Simulation summary

formula & system & method & calculated smallest direct gap [eV] & expt. \\
\hline
AlN & (11-20) facet, film thickness 9.4 Å & r²SCAN+D4 & 3.605 & bulk AlN (P63mc): band gap 6.02 eV \\